When the reaction O-AlMeCl* + H2O2 → O-AlCl(OOH)* + CH4 (co-reactant's ligand exchange; following O-H* + AlMe2Cl → O-AlMeCl* + CH4; the grafted Al is bonded to one O and one OH of the surface) on α-cristobalite SiO2(101) with a single-silanol density of 4.9 nm⁻² (lateral cell size 1.63 nm²) is calculated with transition-state theory on HSE06-D3(BJ)//r2SCAN+rVV10 with a CCSD(T) cluster correction (remark: r2SCAN+rVV10 missed its lab check on barriers), the log10 of the rate constant of crossing the barrier in s⁻¹ (from the adsorbed state, 300 °C) is 2.1 and the log10 of the rate constant of crossing the barrier in s⁻¹ (from the adsorbed state, 400 °C) is 3.6.

We ran transition-state theory on r2SCAN+rVV10 on the etch step (*Ge)2(*GeH)Si(OH) + HF(g) + HF(g) → (*Ge)(*GeH)SiF(OH) + *GeH + HF(g) (HF breaking the Si-Ge back bond, with a second HF as the proton's relay) on dimerized Si0.5Ge0.5(100) with OH at the Si end and H at the Ge end of each dimer, on alternating sides of the row (1.22 nm² slab cell, reaction at the Si with starting bonds of 1.66 Å to O and 2.39, 2.39 and 2.46 Å to Ge, of which the 2.39 Å one is cleaved) (remark: this method missed its lab check on barriers; one random arrangement of the alloy) and found that its log10 of the rate constant of crossing the barrier in s⁻¹ (from the adsorbed state, 25 °C) is -8.9, its log10 of the rate constant of crossing the barrier in s⁻¹ (from the adsorbed state, 250 °C) is 0.3 and its log10 of the rate constant of crossing the barrier in s⁻¹ (from the adsorbed state, 600 °C) is 5.3.

We ran transition-state theory on HSE06-D3(BJ)//r2SCAN+rVV10 with a ωB97M-V cluster correction on the etch step (*Ge)GeCl3 → *GeCl + GeCl2(g) (GeCl2 leaving; once the site has reacted with 2 HCl) on hydrogen-terminated germanium (111) with one Ge-H bond per top-layer atom (1.25 nm² slab model) (remark: r2SCAN+rVV10 missed its lab check on barriers) and found that its log10 of the rate constant of crossing the barrier in s⁻¹ (25 °C) is -2.3, its log10 of the rate constant of crossing the barrier in s⁻¹ (250 °C) is 4.4 and its log10 of the rate constant of crossing the barrier in s⁻¹ (600 °C) is 8.1.

When the reaction H* + H* → H2(g) (recombinative desorption) at two bonded surface atoms (Ga-H and N-H) on otherwise unpassivated GaAs(110) surface (lateral cell area of 1.35 nm²) is calculated with transition-state theory on r2SCAN+rVV10 (remark: this method missed its lab check on barriers), the log10 of the rate constant of crossing the barrier in s⁻¹ (400 °C) is -0.6, the log10 of the rate constant of crossing the barrier in s⁻¹ (550 °C) is 2.0 and the log10 of the rate constant of crossing the barrier in s⁻¹ (700 °C) is 3.7.

When the reaction O-Sn(OMe)3* + H2O → O-Sn(OH)(OMe)2* + MeOH (co-reactant's ligand exchange; following O-H* + Sn(OMe)4 → O-Sn(OMe)3* + MeOH; the grafted Sn is bonded to one O and one OH of the surface) on hydroxylated wurtzite ZnO(0001), with 5.6 bridging OH per nm² (1.08 nm² cell) is calculated with transition-state theory on RPBE//r2SCAN+rVV10 (remark: r2SCAN+rVV10 missed its lab check on barriers; a higher saddle may lie on the way; the barrier may be largely the molecule's release from another site; the polar slab has an unscreened field), the log10 of the rate constant of crossing the barrier in s⁻¹ (from the adsorbed state, 400 °C) is 10.6.

When the reaction C2H5* + H* → C2H6(g) (recombinative desorption) at two bonded surface atoms (Al-C2H5 and As-H) on otherwise unpassivated AlAs(110) surface (lateral cell area of 1.36 nm²) is calculated with transition-state theory on HSE06-D3(BJ)//r2SCAN+rVV10 (remark: r2SCAN+rVV10 missed its lab check on barriers; a higher saddle may lie on the way), the log10 of the rate constant of crossing the barrier in s⁻¹ (400 °C) is 3.2, the log10 of the rate constant of crossing the barrier in s⁻¹ (550 °C) is 4.9 and the log10 of the rate constant of crossing the barrier in s⁻¹ (700 °C) is 6.2.

We ran transition-state theory on rev-vdW-DF2//r2SCAN+rVV10 on the etch step (*N)2(*NH)Si(NH2) + HF(g) + NH3(g) → (*N)2(*NH)SiF + NH3(g) + NH3(g) (HF replacing NH2, with NH3 as the proton's relay) on a-Si3N4 (NH2 areal density = 4.3 nm⁻², NH areal density = 4.3 nm⁻²) (at the silicon atom originally bound to nitrogen at 1.71, 1.71, 1.81 and 1.85 Å, with the 1.71 Å bond being cleaved, 1.16 nm² slab model) (remark: r2SCAN+rVV10 missed its lab check on barriers; a proton is already shared or passed in the adsorbed state; its edge-sharing tetrahedra may be unusually reactive; one patch of a glass that a learned potential made; one site of one small amorphous model; the surface is metastable, as it has a lower form) and found that its log10 of the rate constant of crossing the barrier in s⁻¹ (from the adsorbed state, 25 °C) is -6.0, its log10 of the rate constant of crossing the barrier in s⁻¹ (from the adsorbed state, 250 °C) is 2.4 and its log10 of the rate constant of crossing the barrier in s⁻¹ (from the adsorbed state, 600 °C) is 7.0.

We ran transition-state theory on HSE06-D3(BJ)//r2SCAN+rVV10 on the reaction O-Zr(NMe2)3* + H2O → O-Zr(NMe2)2(OH)* + HNMe2 (co-reactant's ligand exchange; following O-H* + Zr(NMe2)4 → O-Zr(NMe2)3* + HNMe2; the grafted Zr is bonded to two O and one OH of the surface) on hydroxylated m-ZrO2(001) (7.5 bridging OH nm⁻²) (lateral cell size 1.07 nm²) (remark: r2SCAN+rVV10 missed its lab check on barriers; a higher saddle may lie on the way; a lower path may exist; the barrier may be largely the molecule's release from another site) and found that its log10 of the rate constant of crossing the barrier in s⁻¹ (from the adsorbed state, 300 °C) is 7.1 and its log10 of the rate constant of crossing the barrier in s⁻¹ (from the adsorbed state, 400 °C) is 7.9.

We ran transition-state theory on rev-vdW-DF2//r2SCAN+rVV10 on the reaction N-AlCl2* + NH2 → N-AlCl(NH2)* + Cl (ligand's substitution by a radical; following N-H* + AlCl3 → N-AlCl2* + HCl; the grafted Al is bonded to one N and two NH2 of the surface) on (10-10) surface of AlN with one NH2 group on each outermost aluminum atom and one hydrogen atom on each outermost nitrogen atom (lateral cell size 0.93 nm²) (remark: not checked against measurements; a barrierless path may exist; the products lie above the transition state) and found that its log10 of the rate constant of crossing the barrier in s⁻¹ (from the adsorbed state, 300 °C) is 7.8 and its log10 of the rate constant of crossing the barrier in s⁻¹ (from the adsorbed state, 400 °C) is 8.3.

When the reaction F* + H* → HF (ligand's removal by adsorbed hydrogen; following HF → F* + H*) on Al(111) clean surface (lateral cell area of 1.10 nm²) is calculated with transition-state theory on r2SCAN+rVV10 (remark: not checked against measurements), the log10 of the rate constant of crossing the barrier in s⁻¹ (100 °C) is -4.6, the log10 of the rate constant of crossing the barrier in s⁻¹ (200 °C) is -0.9, the log10 of the rate constant of crossing the barrier in s⁻¹ (300 °C) is 1.5 and the log10 of the rate constant of crossing the barrier in s⁻¹ (400 °C) is 3.2.

When the reaction O-H* + Sn(OMe)4 → O-Sn(OMe)3* + MeOH (first ligand exchange) on hydroxylated β-Ga2O3(010) with a terminal-OH coverage of 5.8 per nm² and a bridging-OH coverage of 5.8 per nm² (lateral cell area of 1.37 nm²) is calculated with transition-state theory on r2SCAN+rVV10 (remark: this method missed its lab check on barriers; a higher saddle may lie on the way; other bonds change too; the products lie above the transition state), the log10 of the rate constant of crossing the barrier in s⁻¹ (from the adsorbed state, 100 °C) is -6.6, the log10 of the rate constant of crossing the barrier in s⁻¹ (from the adsorbed state, 200 °C) is -2.4, the log10 of the rate constant of crossing the barrier in s⁻¹ (from the adsorbed state, 300 °C) is 0.4 and the log10 of the rate constant of crossing the barrier in s⁻¹ (from the adsorbed state, 400 °C) is 2.3.

When the reaction O-H* + Cu(dmap)2 → O-Cu(dmap)* + Hdmap (first ligand exchange; dmap = 1-dimethylamino-2-propoxo) on hydroxylated monoclinic HfO2(-111) with 2.3 terminal and 2.3 bridging OH/nm² (lateral cell area of 1.31 nm²) is calculated with transition-state theory on rev-vdW-DF2//r2SCAN+rVV10 (remark: r2SCAN+rVV10 missed its lab check on barriers; the products lie above the transition state), the log10 of the rate constant of crossing the barrier in s⁻¹ (from the adsorbed state, 100 °C) is 10.9, the log10 of the rate constant of crossing the barrier in s⁻¹ (from the adsorbed state, 200 °C) is 11.3, the log10 of the rate constant of crossing the barrier in s⁻¹ (from the adsorbed state, 300 °C) is 11.5 and the log10 of the rate constant of crossing the barrier in s⁻¹ (from the adsorbed state, 400 °C) is 11.7.

When the reaction SiH3* → SiH2* + H* (further dissociation; following SiH3(NiPr2) → SiH3* + NiPr2*; the grafted Si is bonded to one O of the surface) on bare (101) face of anatase-phase TiO2 (lateral cell area of 1.16 nm²) is calculated with transition-state theory on ωB97M-V//r2SCAN+rVV10 (remark: not checked against measurements), the log10 of the rate constant of crossing the barrier in s⁻¹ (100 °C) is 0.6, the log10 of the rate constant of crossing the barrier in s⁻¹ (200 °C) is 3.1, the log10 of the rate constant of crossing the barrier in s⁻¹ (300 °C) is 4.7 and the log10 of the rate constant of crossing the barrier in s⁻¹ (400 °C) is 5.8.

When the etch step (*Si)2(*SiCl)SnCl → the surface without it + SnCl2(g) (SnCl2 leaving, with its neighbour's Cl; Sn in place of the reacting Si atom) on Cl-terminated Si(100)-(2×1) (one Cl per dimer atom) (1.18 nm² slab model) is calculated with transition-state theory on RPBE//r2SCAN+rVV10 (remark: r2SCAN+rVV10 missed its lab check on barriers; a structure isn't fully relaxed; for the first to leave a perfect terrace; the saddle may be that of another motion), the log10 of the rate constant of crossing the barrier in s⁻¹ (25 °C) is -40.8, the log10 of the rate constant of crossing the barrier in s⁻¹ (250 °C) is -16.8 and the log10 of the rate constant of crossing the barrier in s⁻¹ (600 °C) is -4.0.

When the reaction CH3* + H* → CH4(g) (recombinative desorption) at two top atoms that face each other across a trough (In-CH3 and As-H) on otherwise unpassivated InAs(110) surface (lateral cell area of 1.57 nm²) is calculated with transition-state theory on rev-vdW-DF2//r2SCAN+rVV10 (remark: r2SCAN+rVV10 missed its lab check on barriers), the log10 of the rate constant of crossing the barrier in s⁻¹ (400 °C) is 5.8, the log10 of the rate constant of crossing the barrier in s⁻¹ (550 °C) is 7.0 and the log10 of the rate constant of crossing the barrier in s⁻¹ (700 °C) is 7.7.

When the ligand transfer O* + SiF4 → O-SiF3* + F*, which hands F to a top Y atom (originally bonded to 5 O) on bare bixbyite Y2O3(111) surface (A = 1.94 nm² per surface cell) is calculated with transition-state theory on rev-vdW-DF2//r2SCAN+rVV10 (remark: not checked against measurements; the barrier may be largely the molecule's release from another site; the ligand ends on another atom), the log10 of the rate constant of crossing the barrier in s⁻¹ (from the adsorbed state, 150 °C) is 10.0, the log10 of the rate constant of crossing the barrier in s⁻¹ (from the adsorbed state, 250 °C) is 10.7 and the log10 of the rate constant of crossing the barrier in s⁻¹ (from the adsorbed state, 350 °C) is 11.1.